Formula, Space group, System, Method, Remark, Result
TiAu, -, "(100) slab, thickness: approx. 14 Å", SOGGA, -, net moment 0.3 μB/atom
Hf5VAg4, "Cmmm, #65", -, MACE-MPA-0 (machine-learned potential), -, elastic Debye temperature 216.8 K
HfSHBr, "R3m, #160", "2D sheet, 1 layer thick", r²SCAN+D3(BJ), -, hole mass (harmonic mean over directions) 0.593 m_e
Au5Cu3Sn8, "P3m1, #156", "lead at the tin position (Pb_Sn) (site 6 of 8), 1 out of 24", r²SCAN+SOC, doubtful: it includes the strain energy of another functional's geometry, substitution energy 0.3 eV
CePdAl3, "I4mm, #107", -, DFT (PBEsol), -, density of states within about 0.2 eV of the Fermi level 1.796 states/eV per atom; shear modulus (Hill average) 45.92 GPa; Young's modulus (Hill average) 118.9 GPa; elastic constant C11 148.5 GPa; elastic constant C12 58.24 GPa; elastic constant C13 76.10 GPa
(10-10)-oriented RuCo3 surface, "P-3m1, #164", thickness t = 4.4 Å, DFT (r2SCAN), -, computed band gap 0.0 eV
(10-10)-oriented WCo4Al surface, "P-3m1, #164", thickness t = 4.0 Å, EAM (force field), -, surface energy 2.1 J/m2
Au2Cu, I4/mmm, -, HSEsol+SOC, -, computed band gap 0.0 eV
Nb5Sn, Cmmm, "(100) surface, 4.6 Å film", hybrid DFT (HSE06), -, computed band gap 0.0 eV
(100)-oriented ErFe2Si2 surface, "I4/mmm, #139", thickness t = 7.8 Å, DFT (PBEsol), -, spin polarisation near the Fermi level -74.51 %; largest spin moment on one atom 2.594 μB
YScCu2Ga2, "P-3m1, #164", "titanium at the scandium position (Ti_Sc), 1 out of 6", DFT (r2SCAN), -, lattice constant a 4.244 Å; lattice constant c 6.777 Å; mean distance from the doped site to its 12 nearest neighbours 2.800 Å; change in volume per atom -0.923 %
La2Co3CuAs4, P-4m2, -, PBEsol+SOC, -, "density of states within about 0.4 eV of the Fermi level 0.638 states/eV per atom; largest spin moment on one atom 0.904 μB; largest orbital moment on one atom, in size 0.130 μB"
CaAgBi, Cmc21, "Pt substituting for Ag, 1 in 8", DFT (r2SCAN), -, lattice constant a 4.827 Å; lattice constant b 8.364 Å; lattice constant c 7.798 Å; mean distance from the doped site to its 7 nearest neighbours 2.936 Å; change in volume per atom -1.431 %
(010)-oriented Pd8AuIn2 surface, "Immm, #71", thickness t = 10.6 Å, DFT (PBEsol), -, computed band gap 0.0 eV
(010)-oriented Cu2CdSiS3Se surface, "Cm, #8", thickness t = 15.5 Å, hybrid DFT (HSE06), -, computed smallest direct gap 2.380 eV
Sc2HfIr9, "P4/mmm, #123", "neutral oxygen at an interstitial site (O_i), 24-atom cell, μi = μi(pure element)", DFT (r2SCAN), -, defect formation energy -0.3 eV
titanite-type CaGe2O5, "C2/c, #15", "chromium at the germanium position (Cr_Ge) (6-fold site), 1 out of 8", DFT (r2SCAN), doubtful, computed widest gap near the Fermi level 1.436 eV
(11-20)-oriented ZrInSeS surface, "R3m, #160", thickness t = 5.4 Å, r²SCAN+SOC, -, density of states within about 0.2 eV of the Fermi level 0.265 states/eV per atom
La3TiSb5, "P63/mcm, #193", "magnesium at the titanium position (Mg_Ti), 1 out of 4", hybrid DFT (HSE06), -, density of states within about 0.4 eV of the Fermi level 0.283 states/eV per atom
rock-salt LuSe, Fm-3m, -, DFT (PBEsol), -, computed band gap 0.0 eV
YPd4P2, "P42/mnm, #136", -, DFT (r2SCAN), -, lattice constant a 7.669 Å; lattice constant c 3.806 Å
Pb2ZrTiO6, "Cm, #8", "neutral lead vacancy (V_Pb) (5-fold site), supercell of 40 atoms", DFT (PBEsol), -, computed widest gap near the Fermi level 2.245 eV; computed gap between filled and empty levels 0.477 eV
ordered GaP0.125As0.875, "Fmm2, #42", "neutral gallium-on-arsenic antisite defect (Ga_As) (site 2 of 3), supercell of 32 atoms", hybrid DFT (HSE06), -, computed widest gap near the Fermi level 0.800 eV; computed gap between filled and empty levels 0.000 eV
AgNb3O8, Cm, "S substituting for O (site 7 of 8), 6.25% S", HISS, -, computed widest gap near the Fermi level 3.713 eV; computed gap between filled and empty levels 3.713 eV